{"formula": "O diffusion along the Σ5 (001) twist grain boundary in fcc Ir", "xc": "DFT (PBEsol)", "remark": "the same calculation in r2SCAN missed its lab check", "segregation energy, E_seg, with respect to the most stable bulk site in Ir (negative for attraction) [eV]": -1.53}